{"compound": "hexagonal Ga6Zr2Sc", "space_group": "P6/mmm", "method": "DFT (PBEsol)", "density of states within about 0.2 eV of the Fermi level [states/eV per atom]": 0.379, "shear modulus (Hill average) [GPa]": 61.32, "Young's modulus (Hill average) [GPa]": 154.2, "elastic constant C11 [GPa]": 220.0, "elastic constant C12 [GPa]": 73.79, "elastic constant C13 [GPa]": 80.74}
{"compound": "cubic Ru3TiC", "space_group": "Pm-3m", "system": "same cell size and shape as ZrRu3C", "method": "hybrid DFT (HSE06)", "density of states within about 0.2 eV of the Fermi level [states/eV per atom]": 0.194}
{"compound": "cubic ZnPtNiMg", "space_group": "F-43m", "system": "same cell size and shape as MgIrPtZn", "method": "DFT-LDA", "density of states within about 0.2 eV of the Fermi level [states/eV per atom]": 0.480, "largest spin moment on one atom [μB]": 0.000}
{"compound": "FeCo2PdN", "space_group": "P4/mmm", "method": "PBEsol+SOC", "density of states within about 0.2 eV of the Fermi level [states/eV per atom]": 0.947, "largest spin moment on one atom [μB]": 2.717, "largest orbital moment on one atom, in size [μB]": 0.063}
{"compound": "YPd2Zn", "space_group": "Fm-3m", "method": "DFT (r2SCAN)", "density of states within about 0.2 eV of the Fermi level [states/eV per atom]": 0.514, "mean Fermi velocity [10⁵ m/s]": 7.218, "Drude plasma energy (mean over directions) [eV]": 6.683, "resistivity times mean free path, ρλ (mean over directions) [10⁻¹⁶ Ω m²]": 8.856}
{"compound": "cubic SnCdRhRu", "space_group": "F-43m", "system": "same cell size and shape as RuRhZnSn", "method": "DFT (r2SCAN)", "density of states within about 0.2 eV of the Fermi level [states/eV per atom]": 0.293, "mean Fermi velocity [10⁵ m/s]": 7.670}
{"compound": "PtSnTe3S", "space_group": "P3m1", "method": "rev-vdW-DF2", "density of states within about 0.2 eV of the Fermi level [states/eV per atom]": 0.499}
{"compound": "orthorhombic PtIr5", "space_group": "Cmmm", "method": "DFT (r2SCAN)", "density of states within about 0.2 eV of the Fermi level [states/eV per atom]": 0.991}
{"compound": "tetragonal RuTa2", "space_group": "P4/mmm", "method": "optB86b-vdW", "density of states within about 0.2 eV of the Fermi level [states/eV per atom]": 0.850}
{"compound": "tetragonal InSe (indium monoselenide)", "space_group": "I4/mmm", "method": "r2SCAN+rVV10", "density of states within about 0.2 eV of the Fermi level [states/eV per atom]": 0.064}
{"compound": "cubic Co3Cr", "space_group": "Pm-3m", "method": "LAK", "density of states within about 0.2 eV of the Fermi level [states/eV per atom]": 1.367, "mean Fermi velocity [10⁵ m/s]": 2.188}
{"compound": "orthorhombic osmium diboride", "system": "+2% equibiaxial strain in (001)", "method": "rMS-RPBEl", "density of states within about 0.2 eV of the Fermi level [states/eV per atom]": 0.207, "energy relative to the unstrained cell [meV/atom]": 14.76, "mean in-plane stress, positive in tension [GPa]": 12.46}
{"compound": "ErIrSi3", "space_group": "I4mm", "method": "DFT (r2SCAN)", "density of states within about 0.2 eV of the Fermi level [states/eV per atom]": 1.099, "spin polarisation near the Fermi level [%]": -78.65, "largest spin moment on one atom [μB]": 2.619}
{"compound": "hexagonal GaZnAu", "space_group": "P-62m", "method": "DFT (PBEsol)", "density of states within about 0.2 eV of the Fermi level [states/eV per atom]": 0.296}
{"compound": "cubic BiInNb6", "space_group": "Pm-3", "method": "PBEsol+SOC", "density of states within about 0.2 eV of the Fermi level [states/eV per atom]": 1.319}
{"compound": "orthorhombic AlTi5", "space_group": "Cmmm", "method": "vdW-DF-cx", "density of states within about 0.2 eV of the Fermi level [states/eV per atom]": 1.310}